HgMnCl2 (C2/m, no. 12), ε_biax = +2.4% in the (010) plane, all other strains zero; SOGGA11-X; theoretical band gap: 3.63 eV
Zn2SrCl5F (Cm, no. 8); HSE06; theoretical band gap: 5.76 eV
YLa3O6 (P3m1, no. 156); DD-PBE0; theoretical band gap: 6.01 eV
ZnCdLi2As2 (R3m, no. 160); HSE06; theoretical band gap: 1.02 eV
AlInSe4 (C2/m); r2SCAN+D3(BJ); theoretical band gap: 0.62 eV
L12 ScIr3 (Pm-3m); HSE06; theoretical band gap: 0.00 eV
Cs3Ag2Cl (P4/mmm); TASK; theoretical band gap: 1.56 eV
BVO4 (I-4, no. 82); PBEsol+DMFT; theoretical band gap: 3.79 eV
Ta2ZrC (P63/mmc, no. 194); HSE06; theoretical band gap: 0.00 eV
boron monosulfide (Fmm2, no. 42); r2SCANh; theoretical band gap: 2.85 eV [measured: BS (rhombohedral (r-BS), R-3m): optical gap = 3.1 eV (powder, absorption onset at 400 nm, p-type, UV-vis absorption)]
ZrLi2I6 (R-3, no. 148); HSE06+D3; theoretical band gap: 2.69 eV
ZrSc2Mg2 (I4/mmm, no. 139); HSE06; theoretical band gap: 0.00 eV
Ga4NAs2Sb (I-4, no. 82); HSEsol+SOC; theoretical band gap: 0.27 eV
AlZnBO4 (I-4, no. 82), biaxially strained by -0.8% in the (001) plane; vdW-DF-cx; theoretical band gap: 4.10 eV
SnMgPb2Se4 (P2/m, no. 10), under uniaxial strain of +0.75% in the [010] direction; HSE06; theoretical band gap: 0.23 eV
CuHg2InTe4 (Cm); HISS; theoretical band gap: 0.77 eV
Pd3Fe (I4/mmm, no. 139); HISS; theoretical band gap: 0.00 eV [measured: Pd3Fe (Pm-3m): band gap = 0 eV (a metal, no gap)]
Li2KP (R-3m, no. 166); PBEsol; theoretical band gap: 0.63 eV
WTiZr (Imma, no. 74); HISS; theoretical band gap: 0.00 eV
C54 titanium digermanide (Fddd, no. 70), under uniaxial strain of -0.5% in the [001] direction; HSE06; theoretical band gap: 0.00 eV [measured: unstrained TiGe2 (Fddd): band gap = 0 eV (metallic, no gap)]
Ga5N4P (Imm2, no. 44); PBEsol; theoretical band gap: 0.00 eV
ZrS (P4/nmm), +1% biaxial strain in the (001) plane; HSE03; theoretical band gap: 0.00 eV [measured: unstrained ZrS (NaCl type, Fm-3m): band gap = 0 eV (a metal, no gap)]
Zr4Si2CN (P-3m1, no. 164), cell parameters taken from Ti4Si2CN; r2SCAN; theoretical band gap: 0.00 eV
Lu4S4TeSe (C2/m, no. 12); PBEsol; theoretical band gap: 1.54 eV
Ga8PAs6Sb (R3m, no. 160), cell parameters taken from Al8PAs6Sb; TASK; theoretical band gap: 0.52 eV
Ag2BaGeSSe3 (P1, no. 1), under uniaxial strain of +1% in the [100] direction; CAM-B3LYP; theoretical band gap: 3.76 eV
SnHg2GeAsP3 (P1, no. 1); HSE06; theoretical band gap: 0.38 eV
Si3Te4 (R-3m, no. 166), cell parameters taken from Ge3Te4; HSE06; theoretical band gap: 0.00 eV
TaPt2SSe5 (P3m1), -0.8% biaxial strain in the (0001) plane; HSE12+SOC; theoretical band gap: 0.00 eV
CoFe2Ge (P4/mmm, no. 123), biaxially strained by +0.5% in the (100) plane; HSE06; theoretical band gap: 0.00 eV
NaLi2YP2 (P-3m1), on the lattice of NaLi2AcP2; HSE06; theoretical band gap: 1.22 eV
RuZrLiSb (F-43m, no. 216); MN12-SX; theoretical band gap: 2.02 eV